Calculated properties

crystal  system  method  remark  activation barrier from the adsorbed state [eV]  energy of the transition state above the separated reactants [eV]  backward barrier from the adsorbed products [eV]  overall activation energy, largest rise from any state to a later one, with desorption included [eV]
hydroxylated α-cristobalite SiO2(101) with 4.9 single silanols per nm²  reaction O-Sb(OEt)2* + H → O-Sb(OEt)(OCHMe)* + H2 (hydrogen abstraction by a radical; following O-H* + Sb(OEt)3 → O-Sb(OEt)2* + EtOH; the grafted Sb is bonded to one O of the surface), in-plane supercell area 1.63 nm²  r²SCAN+rVV10  not checked against measurements  0.02  -0.05  0.51  0.06